ZnSnN2 (P-4m2) by first-order quasi-harmonic phonons in HSE06 (with r2SCAN's k-mesh correction) → volume at 300 K with vibrations by HSE06 13.54 Å³ per atom, share of the positive part of the expansion at 300 K that modes with a negative Grüneisen parameter cancel, by HSE06 4 %